Computed values

With DFT-r2SCAN, we obtain for tetragonal DyCr2Si2 in I4/mmm, #139 a states at the Fermi level per eV per atom of its element (Dy 5d) of 0.41, a states at the Fermi level per eV per atom of its element (Cr 3d) of 0.56 and a states at the Fermi level per eV per atom of its element (Si 3p) of 0.19.

Calculations on orthorhombic La3MgPt2AuIn2 in Amm2, #38 with DFT-r2SCAN yield a volume of 24.3 Å³/atom.

Calculations on rhombohedral Rb3AsF6 in R3, #146 with DFT-r2SCAN yield a mean Bader basin volume (Rb) of 27.0 Å³, a mean Bader basin volume (As) of 12.8 Å³ and a mean Bader basin volume (F) of 17.0 Å³.

Calculations on orthorhombic RbKReH9 in Pnma, #62 with r²SCAN shifted to the HSE06 gap yield an onset of direct absorption at 1 per μm of 6.33 eV, a calculated onset above band gap of 0.04 eV, an onset of direct absorption at 10 per μm of 6.62 eV, a direct absorption at 589 nm of 0.00 per μm and an efficiency of an ideal solar cell 0.5 μm thick by direct absorption of 0.0 %.

Calculations on orthorhombic Pd5Cu3 in Cmmm, #65 with DFT-r2SCAN yield a permittivity at 633 nm (ε1) of -12 and a permittivity at 633 nm (ε2) of 18.

Calculations on Au2InSn3 in Ibam with DFT-r2SCAN yield a permittivity at 633 nm (ε1) of -16 and a permittivity at 633 nm (ε2) of 18.

Calculations on monoclinic Ca8PtAu2 in C2/m, #12 with DFT-r2SCAN yield a states at Fermi level with spin-orbit coupling of 0.64 per eV per atom.

Calculations on monoclinic Ag5Al6 in C2/m, #12 with DFT-r2SCAN yield an absorption of a small sphere in water (400 to 700 nm) of 7.3 μm²/μm³ and an absorption of a small sphere in water (700 to 1350 nm) of 2.0 μm²/μm³.